RPBE gives a (10-10) slab of delta1-molybdenum mononitride an adsorption energy of H by RPBE of -0.507 eV.
RPBE gives Rh6Sn4B (P6_3/mmc) (remark: −0.16 eV on another face) an adsorption energy of H by RPBE of -0.73 eV.
RPBE predicts that a (111) slab of thiospinel manganese thiochromite has an adsorption energy of H by RPBE of 0.29 eV, an adsorption energy of OH by RPBE of -0.68 eV and an adsorption energy of H less that of OH by RPBE of 0.97 eV.
RPBE predicts that a (10-11) slab of Rh3S8 (R-3) has an adsorption energy of H by RPBE of -0.35 eV, an adsorption energy of O by RPBE of 1.38 eV and an adsorption energy of H less that of O by RPBE of -1.72 eV.
RPBE gives a (100) slab of Ti3InO (Pm-3m) an adsorption energy of H by RPBE of -0.42 eV.
RPBE gives a (0001) slab of Nb2Ni3Ga (P6_3/mmc) an adsorption energy of H by RPBE of -0.49 eV.
RPBE gives a (110) slab of Ta5Sb4 (I4/m) an adsorption energy of H by RPBE of -0.10 eV.
RPBE predicts that the (111) surface of LiPd6Pt (Fm-3m) has an adsorption energy of H by RPBE of -0.55 eV, an adsorption energy of O by RPBE of 0.99 eV and an adsorption energy of H less that of O by RPBE of -1.54 eV.
RPBE predicts that a (114) slab of HfPd12Sn3 (P4/mmm) has an adsorption energy of H by RPBE of -0.54 eV, an adsorption energy of S by RPBE of -1.56 eV and an adsorption energy of H less that of S by RPBE of 1.02 eV.
RPBE predicts that La4Ni2Ru (I-42d) has an adsorption energy of H by RPBE of -0.74 eV.
RPBE gives a (01-18) slab of Sc4Sb3Se (R-3m) an adsorption energy of H by RPBE of 0.43 eV.
RPBE gives a (010) slab of CsTmZnTe3 (Cmcm) (remark: relaxed again to a b axis 7% longer than its try's) an adsorption energy of H by RPBE of 1.58 eV.
RPBE gives a (110) slab of Ag2GaAlTe4 (I-4) (remark: relaxed again to a volume 9% larger than its try's) an adsorption energy of H by RPBE of 0.30 eV.
RPBE predicts that the (111) surface of Li2PdSn (F-43m) has an adsorption energy of H by RPBE of -0.23 eV.
RPBE predicts that a (111) slab of modified-fluorite ruthenia has an adsorption energy of H by RPBE of -0.80 eV, an adsorption energy of CO by RPBE of -1.002 eV and an adsorption energy of H less that of CO by RPBE of 0.20 eV.
RPBE predicts that Pd3Bi (Pmma) has an adsorption energy of H by RPBE of -0.42 eV.